Computed values

[MACE-MPA-0 (machine-learned potential)] VMoS2TeSe (Pm) (remark: doubtful: it includes the strain energy of another functional's geometry): formation energy referenced to the R3m phases of VMoS2Te2 and VMoS2Se2 = -4.577 meV atom⁻¹
[MACE-MPA-0 (machine-learned potential)] ordered VMoS2Te0.5Se1.5 (Pm) (remark: doubtful: it includes the strain energy of another functional's geometry): formation energy referenced to the R3m phases of VMoS2Te2 and VMoS2Se2 = 2.523 meV atom⁻¹